DFT results

InTe, 2D slab; HSE06; ionisation energy 5.82 eV
WMoSe3Te, sheet; r2SCAN (remark: doubtful); ionisation energy 5.49 eV
Br6GeZn, 2D slab, lattice fixed to that of CdGeBr6; r2SCAN; ionisation energy 7.44 eV
MoSSe, 2D slab; PBE (remark: doubtful); ionisation energy 5.88 eV
In6SSe5, 2D slab; PBE (remark: doubtful); ionisation energy 5.97 eV
ordered In0.75Ga0.25Se0.75S0.25, 2D slab, -1.2% in-plane biaxial strain; PBE (remark: doubtful); ionisation energy 5.95 eV
As2Te3, 2D slab, uniaxial strain ε_xx = +1.5%, x ∥ shortest lattice vector; PBE; ionisation energy 4.69 eV
ordered In0.5Ga0.5Se, 2D slab, lattice fixed to that of InGaS2; r2SCAN (remark: doubtful); ionisation energy 5.69 eV